Q: What does PBEsol give for a Sn-on-As substitution in ordered In₀.₅Al₀.₅As in P-3m1 (25% Sn-doped)?
A: The electronic density of states near the Fermi level (within about 0.4 eV) is 0.347 states/eV per atom.

Task: estimate the revPBE+D3(BJ) result for ordered SnS₁.₅Te₀.₅ in P3m1.
Answer: electronic density of states near the Fermi level (within about 0.4 eV) 0.232 states/eV per atom

Task: estimate the WC result for a Hf-on-Zr substitution in ordered Zr₀.₅Ti₀.₅N in R-3m (1 out of 7).
Answer: electronic density of states near the Fermi level (within about 0.4 eV) 0.388 states/eV per atom

Q: What does PBEsol give for a P-on-N substitution (site 2 of 2) in Hf₅C₂N₃ in C2/m (1 out of 9)?
A: The electronic density of states near the Fermi level (within about 0.4 eV) is 0.245 states/eV per atom.

Q: What does PBE give for a neutral Lu vacancy in B2 LuAu in Pm-3m (32-atom cell)?
A: The electronic density of states near the Fermi level (within about 0.4 eV) is 0.562 states/eV per atom.

Task: estimate the PBEsol result for a neutral Si vacancy (site 2 of 3) in Si3C in Imm2 (40-atom cell).
Answer: electronic density of states near the Fermi level (within about 0.4 eV) 0.121 states/eV per atom

Task: estimate the r2SCAN result for a neutral missing Pt atom in intermetallic CoPt₂Cu in Pmmm (supercell of 32 atoms).
Answer: electronic density of states near the Fermi level (within about 0.4 eV) 0.627 states/eV per atom, spin polarisation in the vicinity of the Fermi level -41.78 %, net spin magnetization integrated over the cell 21.76 μB and maximum local spin moment 2.255 μB

Q: What does PBE give for ordered Ta₀.₅Nb₀.₅C in R-3m?
A: The electronic density of states near the Fermi level (within about 0.4 eV) is 0.330 states/eV per atom.